Computed values

optB88-vdW//r2SCAN+rVV10 predicts that NH3 adsorbed on a full inhibitor layer of acetylacetone (enol) (bound by Hacac → C5H7O2* + ½ H2; 2.7 per nm²) on clean (111) surface of copper (supercell area of 1.48 nm²) (remark: r2SCAN+rVV10 missed its lab check on layers' densities and losses; includes a rearrangement of the surface) has an adsorption energy for molecular (undissociated) adsorption, negative if favorable of -0.60 eV.
r2SCAN gives KAu₄In₂ (I4/mcm, tetragonal) (r2SCAN-optimized geometry) a ballistic conductance per unit area across the (001) plane of 0.579 ×10¹⁵ S/m², a ballistic conductance per unit area across the (100) plane of 0.294 ×10¹⁵ S/m², a ballistic conductance per unit area across the (110) plane of 0.285 ×10¹⁵ S/m², a ballistic conductance per unit area across the (101) plane of 0.479 ×10¹⁵ S/m² and a ballistic conductance per unit area across the (111) plane of 0.430 ×10¹⁵ S/m².
BEEF-vdW on rev-vdW-DF2 geometries gives an ordered monolayer of the carboxylic acid C11H5F17O2 (R-COOH → RCOO* + ½ H2, R = 1H,1H,2H,2H-perfluorodecyl) on bare Mo(110) (remark: this kind of calculation missed its lab check; at one density or more, a carboxylate has bent over, and binds through its carbon too) a coverage Γ of lowest E per molecule (tested at 2.38, 2.86 and 3.58) of 2.38 molecules/nm².
r2SCAN predicts that H_i defect in amorphous In-Ga oxide, cation ratio In:Ga = 2:1 (180-atom model no. 6) (remark: a learned potential made the glass; the activation energy is too high, to judge by measurements) has an Em (long-range, from the deepest site), q = +1 of 1.46 eV.
PBEsol + Boltzmann transport with a constant mean free path predicts that 1T-Nb2CS2 (P-3m1) (r2SCAN structure) (remark: the same calculation in r2SCAN missed its lab check; without dispersion, so weakly bound layers or chains may lie too far apart; so anisotropic that a polycrystal's value can lie far from the mean; numerically unsure, as it hardly conducts in one direction) has a Hall carrier concentration nH at 295 K (from the magnitude of the mean RH) of 1.34 ×10²² cm⁻³.
r2SCAN+rVV10 predicts that the (010) surface of β-Ga₂O₃, hydroxylated with 5.8 terminal and 5.8 bridging OH groups per nm², following replacement of 8.7 of these groups per nm² with chlorine atoms (cell area 1.37 nm²) (remark: a rebuilt layer, which a real surface needn't reach; from a provisional projection) has a pre-modification mean ICOHP of the back bonds to O that survive, at surface Ga that becomes bonded to 1 added Cl of -5.40 eV and a final-state average ICOHP of the unbroken back bonds to O of surface Ga atoms having 1 added Cl neighbours of -5.18 eV.
r2SCAN+rVV10 gives the reaction O-H* + Ru(EtCp)2 → O-Ru(EtCp)* + EtCpH (Ru(EtCp)2 = bis(ethylcyclopentadienyl)ruthenium) at a full inhibitor layer of bis(dimethylamino)dimethylsilane (bound by SiMe2(NMe2)2 + H* → SiC4H12N* + C2H7N; 1.7 per nm²) on amorphous HfO2 with 6.7 OH per nm² (1.19 nm² cell) (remark: a surface atom is drawn up, over an unknown barrier; an unconfirmed saddle; one patch of a glass that a learned potential made) a net Bader charge of the reacting O atom at the TS of -1.20 e, a net Bader charge of the reacting H atom at the TS of 0.37 e, a net Bader charge of the reacting Ru atom at the TS of 0.85 e and a net Bader charge of the reacting C atom at the TS of -0.15 e.
r2SCAN with half a core hole predicts that an O atom (neighbours Zn at 1.92 Å (which has 4 O), In at 2.08 Å (5 O), In at 2.08 Å (5 O); 3.91 Å from the defect) at an O vacancy (charge 0; the missing O was bonded to 2 In and 2 Zn; nearest metals In at 1.4 Å, Zn at 1.8 Å, In at 2.4 Å, Zn at 2.8 Å and In at 3.8 Å) in non-crystalline InGaZnO₄ (1 eV broadening applied, energy calibrant: measured ZnO peak) (remark: not checked against measurements; a learned potential made the glass) has a cross section at the 1st of 5 maxima in the O K-edge NEXAFS spectrum of 1.00 Mb, an oxygen K-edge photoabsorption cross section at peak 2 of 5 of 0.84 Mb, an oxygen K-edge X-ray absorption cross section at peak 3 of 5 of 0.84 Mb, a photoabsorption cross-section σ at O K-edge peak 4 of 5 of 0.84 Mb and a photoabsorption cross-section σ at O K-edge peak 5 of 5 of 0.44 Mb.
B3LYP-D4/C-PCM predicts that the first transition state in the aqueous cleavage of the Si-N bond of Si(NH2)3-NH2 (a cluster model of silicon nitride) by water (helped by H2PO4⁻) (3 further explicit waters, etchant at 1 mol/L, associative path; at this point: Si-O forms) has a r(Si–N_leaving) of 1.866 angstrom, a magnitude of the imaginary vibrational frequency of 115 cm⁻¹, a length of the forming Si–O bond of 2.285 angstrom and an entering group–reaction centre–leaving group angle of 81 degrees.
r2SCAN+rVV10 predicts that the point defect Bᵢ in In₄AsP₃ (P4̄3m, cubic) (ordered alloy) has a minimum B–P interatomic distance in charge state +3 of 1.94 angstrom, a minimum B–P interatomic distance in charge state +1 of 1.73 angstrom and a minimum B–P interatomic distance in charge state 0 of 1.78 angstrom.
transition-state theory on r2SCAN+rVV10 gives a single gold atom on the (111) face of silver (remark: this method missed its lab check on barriers; only a scale, as the barrier is under 3 kT) an adatom hop rate per path along the easy diffusion direction at 100 °C of 9.9e+10 s⁻¹, an adatom hop rate per path along the easy diffusion direction at 250 °C of 2e+11 s⁻¹ and an adatom hop rate per path along the easy diffusion direction at 400 °C of 3e+11 s⁻¹.
rev-vdW-DF2 gives the reaction O2* → 2 O* on Al/Ir-terminated IrAl(110) (remark: this method missed its lab check; it probably has a faster way to split; the saddle is mainly another motion than the bond's breaking) an Ea from the adsorbed reactant of 0.07 eV and an Ea,app (from the gas-phase reactant) of -1.22 eV.
PBEsol on HSE06 geometries predicts that C_Si–B_Si in alpha-quartz silicon(IV) oxide (P3₂21, trigonal) (charge 0, spin 1/2, about C1 symmetry, nucleus: Si with 4 O at 1.60 to 1.66 Å, 1.66 Å from the atom with the most spin) (remark: the isotropic part lacks core polarization) has a ²⁹Si a_iso of 39.6 MHz and an anisotropic ²⁹Si hyperfine constant b (A∥ = a + 2b) of 0.89 MHz.
HSE06-D3(BJ)//r2SCAN+rVV10 predicts that the reaction Si-H* + Ti(NMe2)4 → Si-Ti(NMe2)3* + HNMe2 (ligand exchange on a hydrogen-ended surface) on H-passivated Si(100)-(2×1), each dimer atom bonded to one H (surface supercell of 1.18 nm²) (remark: not checked against measurements) has an adsorption energy of the reactant before it reacts (negative values mean binding) of -0.77 eV, an energy change on going from the separated reactants to the separated products of -0.38 eV, an E_rxn with the gaseous product still adsorbed, relative to the separated reactants of -0.53 eV and an energy of desorption of the gaseous product of 0.15 eV.
RPBE//rev-vdW-DF2 gives MoO₂I(a) → MoOI(a) + O(a) on the Si-terminated (112) face of the tetragonal polymorph of MoSi₂ (remark: the surface itself rearranges; only an estimate, as no saddle converged) an Ea from the adsorbed reactant of 0.74 eV.
rev-vdW-DF2 predicts that Ni-terminated δ-Ni₂Si(100) with Mg substituted for one Ni atom 4.4 Å below the surface (shortest axis b, longest axis c) has a height of Mg relative to the top atomic plane of the clean surface of -4.27 angstrom, a Δr(Mg) relative to the lattice site of 0.20 angstrom, a distance from the magnesium atom to its nearest nickel neighbor of 2.51 angstrom, a distance from the magnesium atom to its nearest silicon neighbor of 2.57 angstrom, a Mg Bader charge of 1.52 e and a largest shift in a host atom's position of 0.28 angstrom.